DFT results

| formula | symmetry | case | method | remark | result | observed |
|---|---|---|---|---|---|---|
| C₁₄H₁₄N₄O₆ | P-1 | under uniaxial strain of +1.5% in the [100] direction | HSE06+D3(BJ) | - | calculated E_gap 3.54 eV | - |
| Au₃AgSn₃ | Cm | - | DFT (PBEsol) | - | mean density of states in a window of roughly ±0.2 eV centred on EF 0.362 states/eV per atom | - |
| ordered Hf₀.₂₅Zr₀.₇₅Sb₀.₅P₀.₅ | P3m1 | - | PET-OMAD-S (machine-learned potential) | - | bulk modulus B0 118 GPa | - |
| VGaO₂ | R-3m | - | revTPSS | - | mean density of states in a window of roughly ±0.2 eV centred on EF 0.657 states/eV per atom; mean carrier speed at the Fermi energy 3.012 10⁵ m/s | - |
| TaCu₂ | I4/mmm | - | DFT (PBEsol) | - | ΘD (elastic) 297.2 K | - |
| ordered InO₃Br₀.₅Cl₀.₅ | R3m | - | r2SCAN meta-GGA | - | calculated E_gap 3.18 eV | - |
| LaLi₃Al₂ | P6/mmm | - | sX-LDA | doubtful: the cells may differ in a second way, such as a distortion that only some of them made, so their differences needn't come from the stated change | mean density of states in a window of roughly ±0.2 eV centred on EF 0.647 states/eV per atom | - |
| Pt₂Ni₃B₂ | C2/m | - | DFT-LDA | - | mean density of states in a window of roughly ±0.2 eV centred on EF 0.483 states/eV per atom | - |
| Pt₃Ni₂CuAl₆ | Cmmm | - | DFT (PBEsol) | - | heat of formation -0.74 eV atom⁻¹ | - |
| Fe₃Co₂Sn₃ | R3m | at a pressure of 3 GPa | DFT (PBEsol) | - | total magnetic moment per atom 0.80 Bohr magnetons per atom | - |
| Pb9Sb8S21 | C2/c | - | r2SCAN meta-GGA | - | heat of formation -0.51 eV atom⁻¹ | - |
| C₁₀H₆O₂ | P-1 | at a pressure of 0.5 GPa | r2SCAN+D3(BJ)-ATM | - | average volume per atom 9.4 Å3/atom | - |
| RuPd₂Pt₆ | Immm | - | DFT (PBEsol) | doubtful | heat of formation 0.02 eV atom⁻¹ | - |
| Mg3Pd4In2 | P-3m1 | - | HSE06 hybrid DFT | - | heat of formation -0.76 eV atom⁻¹ | - |
| InAl₂C | P6₃/mmc | - | DFT (PBEsol) | - | mean density of states in a window of roughly ±0.2 eV centred on EF 0.134 states/eV per atom | - |
| La₃Al₁₅Zr₅O₃₇ | Cc | - | DFT (PBEsol) | doubtful: the cell isn't fully relaxed | calculated direct band gap 3.714 eV | - |
| tetragonal scheelite LuNbO₄ | - | +2.4% equibiaxial strain in (001) | HSE06 hybrid DFT | - | lattice parameter a 5.269 angstrom; unit-cell parameter c 10.71 angstrom; ρ 7.411 g cm⁻³; mean NN distance 1.948 angstrom; minimum first-shell coordination distance d_min of Nb 1.870 angstrom; longest Nb–neighbour distance in the first coordination sphere 1.870 angstrom | - |
| Fe₂NiPd | P4/mmm | - | r2SCAN+SOC | - | mean density of states in a window of roughly ±0.2 eV centred on EF 0.573 states/eV per atom; largest single-site spin moment (m_max) 3.025 μ_B; maximum absolute site-resolved orbital moment m_orb 0.049 μ_B | - |
| FePt₂Pd | Pmmm | same cell size and shape as FePt₂Ni | rVV10 | - | mean density of states in a window of roughly ±0.2 eV centred on EF 1.002 states/eV per atom; mean carrier speed at the Fermi energy 3.525 10⁵ m/s; spin polarisation in the vicinity of the Fermi level 3.06 %; largest single-site spin moment (m_max) 2.987 μ_B; magnetocrystalline anisotropy energy (positive for an easy axis) -0.371 meV/atom; uniaxial magnetocrystalline anisotropy constant Ku (positive for easy axis) -4.235 MJ/m³ | - |
| UAs | P6₃/mmc | - | HSE06 hybrid DFT | - | largest single-site spin moment (m_max) 2.606 μ_B; relative energy E_rel (reference: Pm-3m structure) 18.09 meV/atom | UAs (phase not stated): ordered moment = 1.89 μB (for U, 78 K, neutron diffraction) |
| Nb₈V | I4/mmm | under uniaxial strain of -2.4% in the [001] direction | GFN1-xTB (tight binding) | - | average volume per atom 17.7 Å3/atom | - |
| Na2GeSSe2 | Cmc21 | - | r2SCAN meta-GGA | - | heat of formation -0.92 eV atom⁻¹ | - |
| HgMoF₆ | P6₃/mmc | - | HSE06+BSE | - | binding energy of the lowest zero-momentum exciton 0.314 eV; lowest dipole-allowed exciton energy 0.473 eV | - |
| B20 CrGe | P2₁3 | under uniaxial strain of +0.75% in the [111] direction | HSE06 hybrid DFT | - | average volume per atom 16.1 Å3/atom | - |